LDA gives InGa3Al2P6 (P3m1) a formation energy of -0.4 eV/atom.
LDA predicts that ordered Ba2Sn0.5Si0.5S4 (Pm) (remark: doubtful: it includes the strain energy of another functional's geometry) has a formation energy of -1.6 eV/atom.
rev-vdW-DF2 gives Ag2BaHfSe4 (I222) a formation energy of -1.0 eV/atom.
r2SCAN+SOC predicts that CsF6LiPt (P312) has a formation energy of -2.4 eV/atom.
BLYP gives Pt2Sc (I4/mmm) a formation energy of -1.0 eV/atom.
r2SCAN predicts that LiTi2 (I4/mmm) has a formation energy of 0.1 eV/atom.
r2SCAN gives As5P3 (P3m1) (remark: doubtful: it includes the strain energy of another functional's geometry) a formation energy of 0.0 eV/atom.
r2SCAN predicts that ordered Cs0.5Na0.5C (Pmmn) has a formation energy of 0.1 eV/atom.
PBEsol gives CuMg2As2O8 (P-1) a formation energy of -1.7 eV/atom.
PET-OMAD-S (machine-learned potential) predicts that NaPS3 (Immm) has a formation energy of -0.6 eV/atom.
r2SCAN gives IrSnSr (P4/nmm) a formation energy of -0.5 eV/atom.
MS-B86bl gives VW2 (C2/m) (remark: doubtful: it includes the strain energy of another functional's geometry) a formation energy of -0.1 eV/atom.
PBEsol predicts that CdO6Ta2 (C2/m) has a formation energy of -2.5 eV/atom.
HSE06 predicts that NiTi2Zr (P4/mmm) has a formation energy of -0.1 eV/atom.
rev-vdW-DF2 gives Cs2F6GaLi (Fm-3m) a formation energy of -2.9 eV/atom.
PBEsol predicts that PdRh3 (P-6m2) has a formation energy of 0.1 eV/atom.
MACE-MPA-0 (machine-learned potential) predicts that NiSi2W (Cm) has a formation energy of -0.2 eV/atom.
PBEsol predicts that InSY3 (Pm-3m) has a formation energy of -1.0 eV/atom.
SevenNet-0 (machine-learned potential) predicts that Al4NbRhTi2 (Pmmm) has a formation energy of -0.6 eV/atom.
AM05 predicts that AgAl4Si (P4/mmm) has a formation energy of 0.1 eV/atom.
HSE06 gives Li4P2Sr (R-3m) a formation energy of -0.9 eV/atom.
PBEsol gives Cd5Se6Zn (C2) a formation energy of -0.5 eV/atom.
r2SCAN gives Ba2La4OS7 (R3m) a formation energy of -2.5 eV/atom.
vdW-DF-cx predicts that AuCl2INaRb3 (Pm) has a formation energy of -1.6 eV/atom.
SCAN gives CsKCa2P2 (P4mm) (remark: doubtful: it includes the strain energy of another functional's geometry) a formation energy of -0.9 eV/atom.
PBEsol predicts that CsMgP (P4/nmm) has a formation energy of -0.7 eV/atom.
HSE06 gives Ta3MoSi2 (Cmmm) a formation energy of -0.3 eV/atom.
PET-MAD-S 1.6 (machine-learned potential) predicts that Mg2Cd3ZnTe6 (P-4m2) has a formation energy of -0.8 eV/atom.
AM05 predicts that CN3Nb4 (Amm2) has a formation energy of -1.2 eV/atom.
HSE06 predicts that MoSi6TaZr (P2) (remark: doubtful: it includes the strain energy of another functional's geometry) has a formation energy of -0.5 eV/atom.
MS0 gives LiO6Pb2Sc (R3) (remark: doubtful: it includes the strain energy of another functional's geometry) a formation energy of -1.8 eV/atom.
r2SCAN+SOC gives AlAsRu (P4/nmm) a formation energy of -0.4 eV/atom.